| Crystal | System | Functional | Remark | Result |
|---|---|---|---|---|
| amorphous Si2N2O with 1.7 NH2, 3.4 OH and 3.4 NH per nm² | reaction NH2* + aniline → NHPh* + NH3, 1.18 nm² cell | r2SCAN+rVV10 | its edge-sharing tetrahedra may be unusually reactive; one patch of a glass that a learned potential made; the slab has a lower form | length of the new Si-N bond in the product 1.72 Å |
| a-Si3N4 with an areal density of 4.3 per nm² for NH2 and 4.3 per nm² for NH | reaction N-H* + Si3H8 → N-SiH2(SiH3)* + SiH4, lateral cell area: 1.16 nm² | r2SCAN+rVV10 | its edge-sharing tetrahedra may be unusually reactive; one patch of a glass that a learned potential made; other bonds change too; the slab has a lower form | length of the new Si-N bond in the product 1.70 Å |
| clean GaN(10-10) surface | reaction SiH4(g) → SiH3* + H* (dissociative adsorption; SiH3 goes to the N atom and H to the Ga atom) at two bonded surface atoms (bare Ga and bare N), 1.32 nm² slab cell | r2SCAN+rVV10 | - | length of the new Si-N bond in the product 1.73 Å; length of the new H-Ga bond in the product 1.55 Å |
| hydroxylated α-cristobalite SiO2(101) with 4.9 single silanols per nm² | reaction O-SiHCl2* + NH3 → O-SiHCl(NH2)* + HCl (co-reactant's ligand exchange; following O-H* + SiHCl3 → O-SiHCl2* + HCl; the grafted Si is bonded to one O of the surface), 1.63 nm² slab cell | r2SCAN+rVV10 | - | length of the new Si-N bond in the product 1.71 Å; length of the new H-O bond in the product 0.98 Å |